| formula | case | method | mean net Bader charge of Al [e] | mean net Bader charge of Ta [e] | mean net Bader charge of Mg [e] | mean net Bader charge of N [e] |
|---|---|---|---|---|---|---|
| Mg+Ta co-substituted AlN in the zinc blende structure (cation site fractions: Mg 16.7%, Ta 8.33%) | zero pressure, one Al36Mg8Ta4N48 SQS | r²SCAN+rVV10 | 2.49 | 2.47 | 1.69 | -2.35 |